First-principles data

reaction N2* → 2 N* on Al/Cu-terminated η2-CuAl(001) (axes b < c < a) | rev-vdW-DF2 (remark: not checked against measurements) | reaction energy at infinite separation of the adsorbed species -0.70 eV
LaCl3(10-10), top La atom (originally bonded to 8 Cl) carrying 2 THF, 1.96 nm² cell | r2SCAN+rVV10 (remark: a state may be metastable) | QTAIM charge of the La atom 2.22 e | total Bader charge of the ligands 0.08 e | outward shift of the La atom 0.70 Å | bond length from the La atom to its nearest bonded surface atom 2.92 Å | number of surface atoms still bonded to the La atom 7
α-cristobalite SiO2(101) with 4.9 single silanols per nm², band of the symmetric C-H stretch of CH3 bonded to O (3 modes per cell) at the reacting site before the step O-Hf(OMe)3* + H2S → O-Hf(OMe)2(SH)* + MeOH (earlier: Hf(OMe)4 monomer binds at O-H and loses OMe as MeOH), 1.6 nm² cell | PBEsol | average length of the stretching bonds 1.106 Å
B1 magnesium monoxide, complex formed by magnesium-site aluminum and magnesium-site titanium, charge +1, spin 1, about C2v symmetry, nucleus: Ti with 6 O at 2.14 to 2.17 Å, part of the defect and with the most spin | HSE06 (remark: transition-metal guests' couplings missed their lab check; much of the isotropic part may be the PAW potential's error; the orbital term is left out, and may be large) | isotropic HFCC of titanium-47 38.1 MHz
the gas-phase ligand exchange TaH3Cp2 + SiH2Cl2 → TaH2Cp2Cl + SiH3Cl | r2SCAN-D4//ωB97X-D3(BJ) (remark: not checked against measurements; part of the path wasn't followed, so the barrier may be higher) | ΔH‡(298 K) relative to separated reactants on the singlet surface 80.3 kJ mol⁻¹
Σ35 (513)[11-2] symmetric tilt grain boundary in fcc Cu, normal tensile loading at 0 K, zero lateral strain, bicrystal of 40 sites, 4.4 Å minimum width, 12 Å GB spacing, cutoff 450 eV | RPBE (remark: not checked against measurements; a rearranged structure's, as its atoms slid first; usually a few % past an instability) | ideal strength in tension, taken as the highest normal stress 14.0 GPa
polar orthorhombic (Pca21) HfO2 with Gd on 6.25% of the cation sites and compensating vacancies on 1.56% of the O sites, (001)-oriented film at +3% epitaxial strain, biaxial, one Hf30Gd2O63 special quasirandom structure, uniform switching through the Pbcm phase, oxygen ions passing through the cation planes | r2SCAN+rVV10 (remark: this method missed its lab check; real films switch at far lower fields) | E_c (intrinsic, max. path slope, forward) 16.9 MV/cm | E_c,int from the path's maximum slope, backward direction 16.3 MV/cm
Ga dangling bond (backed by two As and one O) with added OH near the interface of Al2O3 on Ga-terminated GaAs(001), in the GaAs layer, 0.5 Å from its lower cation-terminated (001) boundary with Al2O3 (interface 2) | HISS (remark: one site in one model; shallow levels aren't counted; a lower structure may be missing) | q (E_VBM ≤ E_F ≤ E_CBM, GaAs) 0.00 e
Ia-3 phase of In2O3 with manganese incorporated at 3.12% of its indium sites (9.5×10²⁰ dopants per cm³), periodic supercell, dopant charge state q = 0, site next to 6 O, undoped r2SCAN cell parameters, site point group 2, SOC not included | r²SCAN (remark: not checked against measurements; another form is close in energy, and other methods may prefer it) | majority-spin VB edge shift (doped − undoped), lowest split level -0.050 eV | share of the majority-spin VBM spectral weight carried by the lowest split level 12 % | energy shift on doping of the second-lowest component of the split valence band maximum in the majority-spin channel 0.012 eV | VBM spectral weight in the second lowest of its split levels (majority spin) 71 % | doping shift of level 3 (counted upward in energy) of the split VBM, majority spin 0.213 eV | spectral weight of the third-lowest VBM-derived level (majority spin) 10 %
pristine Mo(110), band of the antisymmetric C-H stretch of CH3 bonded to Ga and Mo (one mode per cell) at the reacting site after the step GaMe3 → GaMe2* + Me*, A_cell = 1.1 nm² | r2SCAN+rVV10 (remark: the product may have lower forms) | average length of the stretching bonds 1.093 Å | longitudinal Cartesian force constant between the bonded atoms 30.4 eV/Å²
bare W(110), C atom (bonded to 2 F and C, and to W of the surface; one of 2 alike) of intact adsorbed hexafluorobutadiene, coverage 0.88 per nm² | PBEsol ΔSCF on r2SCAN+rVV10 geometries (remark: not checked against measurements; at best metastable, as a reacted form is lower) | vacuum-referenced C 1s binding-energy shift (work function of the adsorbate-free surface added) vs. gas-phase C4F6 (C bonded to 2 F and C) -3.58 eV
aqueous [WO2F3(H2O)]⁻ + e⁻ = [WOF3(OH)2]²⁻ | ωB97M-V/C-PCM//B3LYP-D4 with no outer waters and a literature proton hydration energy (remark: the same calculation in ωB97M-V/SMD missed its lab check) | standard reduction potential vs. SHE -0.96 V
Ge(100)-(2×1) with 0.5 ML OH and 0.5 ML H, one of each per dimer, every OH on the same side of the dimer row, reaction O-H* + Ta(NMe2)5 → O-Ta(NMe2)4* + HNMe2 (first ligand exchange), lateral cell area of 1.28 nm² | RPBE//r2SCAN+rVV10 (remark: r2SCAN+rVV10 missed its lab check on barriers) | ΔE‡ (from the adsorbed state) 0.16 eV | E_TS relative to separated reactants 1.46 eV | reverse activation energy from the adsorbed products 1.24 eV | overall barrier height, largest energy difference between any state and a later, higher one, counting desorption 1.46 eV
reaction Rh(EtCp)(CO)2* → Rh(cyclo[C(CHCH3)CHCHCHCH])(CO)2* + H* on Rh(111) precovered with 10.2 H per nm², lateral cell area: 1.57 nm² | harmonic transition-state theory on RPBE//rev-vdW-DF2 (remark: may be too fast, as any rise to the separated fragments isn't counted) | log10 of the forward rate coefficient in s⁻¹ at 200 °C 3.5 | log10 of the forward rate coefficient in s⁻¹ at 300 °C 5.1 | log10 of the forward rate coefficient in s⁻¹ at 400 °C 6.3 | log₁₀ of the reaction probability per gas-surface collision at 300 °C, without blocking by the layer -4.5
diamond cubic elemental silicon, complex formed by a substitutional tellurium impurity and the oxygen interstitial, overall spin moment 1 μB when the defect charge is +1, 0 μB when it is 0 | DD-r2SCAN (remark: depends on the cell's size; such barriers missed their lab check, and real ones can be far lower) | E_b (Marcus), electron capture, q = +1 0.31 eV
amorphous multicomponent oxide with In, Ga and Zn cations in a mole ratio of 2:3:1, Ga atom (bonded to 4 O; 3.37 Å from the defect) at an O vacancy with one H 3.9 Å away (charge -1; as H on metal; the missing O was bonded to 1 In, 2 Ga and 1 Zn; the metals nearest to the vacant site are Zn at 1.5 Å, Ga at 1.8 Å, Ga at 2.1 Å, Zn at 2.6 Å and In at 3.6 Å) | r²SCAN (remark: not checked against measurements; a learned potential made the glass; metals trap two of the electrons, and in HSE06 such forms are almost never as stable as charge +1; without the cell's charged background, about 0.2 eV higher per unit of positive charge; with the core hole its sign may differ) | initial-state contribution to the Ga 1s binding energy shift from the average over Ga atoms in the defect-free film -0.26 eV | initial-state Ga 1s core-level binding energy shift relative to the same atom in the defect-free structure 0.04 eV
an interstitial N2 molecule in amorphous Ga-Zn oxide (Ga:Zn = 1:5), mean over sites beside voids | r2SCAN + transition-state theory (remark: a learned potential made the glass; not checked against measurements; a lower hop is often missed; one hop doesn't show how mobile it is) | log10 rate of the lowest-barrier N2 diffusion hop, in s⁻¹, charge state 0, T = 100 °C -7.0 | log10 rate of the lowest-barrier N2 diffusion hop, in s⁻¹, charge state 0, T = 250 °C -1.3 | log10 rate of the lowest-barrier N2 diffusion hop, in s⁻¹, charge state 0, T = 400 °C 1.9
layered hexagonal (held flat) Al0.67Sc0.33N with Zn on 2.08% of the cation sites and Ti on 2.08% of the cation sites, stress-free, one quasi-random Al30Sc16TiZnN48 cell | r2SCAN+rVV10 | average QTAIM atomic charge of Al 2.51 e | average QTAIM atomic charge of Sc 1.88 e | average QTAIM atomic charge of Zn 1.09 e | average QTAIM atomic charge of Ti 2.07 e | average QTAIM atomic charge of N -2.26 e
wurtzite aluminium nitride, complex formed by aluminum-site germanium and aluminum-site scandium, charge 0, spin 1/2, about C1 symmetry, nucleus: N with 2 Al at 1.84 to 1.86 Å, 1 Ge at 1.89 Å and 1 Sc at 2.08 Å, 1.89 Å from the atom with the most spin | PBEsol on HSE06 geometries (remark: this charge is never the stable one) | isotropic hyperfine parameter A_iso of ¹⁴N 35.4 MHz | ¹⁴N anisotropic hyperfine constant b (A∥ = a + 2b) 4.67 MHz | spin-up minus spin-down electron count in the atom's Voronoi cell 0.102 electrons
monoclinic HfO2 (space group P21/c), Sr on Hf's site next to W on Hf's site, charge -2, spin 1, about C1 symmetry, nucleus: Hf with 7 O at 2.04 to 2.24 Å, 3.39 Å from the atom with the most spin | r2SCAN on HSE06 geometries | spin-up minus spin-down electron count in the atom's Voronoi cell 0.008 electrons
bare Al(111) surface, C atom (bonded to 3 H and Al; one of 2 alike) of intact adsorbed AlMe2(OiPr), θ = 0.91 nm⁻² | PBEsol ΔSCF on r2SCAN+rVV10 geometries (remark: its lab check passed, but had no case like this) | C 1s core-level binding energy relative to E_F (calibrated against one experimental peak) 283.59 eV
gaseous SnH(OMe), name: hydrido(methoxo)tin | G0W0@ωB97X-D3(BJ)//ωB97X-D3(BJ) (remark: not checked against measurements) | binding energy of occupied level 8, counted from the highest, with levels of like energy grouped 29.9 eV
C1 N1 Ti2 (space group I41/amd, tetragonal), titanium-site calcium, atomically ordered alloy | optB86b-vdW on r2SCAN geometries (remark: not checked against measurements) | dissolution energy of Ca with elemental bulk Ca and Ti as reference states 3.44 eV
InGaZnO4 in the amorphous phase, O atom (bonded to 2 In and 1 Ga; 3.53 Å from the defect) at an O vacancy holding two H (charge 0; as one H on metal and a hydroxyl; the missing O was bonded to 3 In; nearest metals In at 2.0 Å, In at 2.2 Å, In at 2.3 Å, Zn at 3.0 Å and In at 3.2 Å) | r²SCAN (remark: not checked against measurements; a learned potential made the glass; includes a lasting rearrangement of the glass; with the core hole its sign may differ) | initial-state contribution to the O 1s binding energy shift from the average over O atoms in the defect-free film 0.07 eV | initial-state O 1s core-level binding energy shift relative to the same atom in the defect-free structure 0.46 eV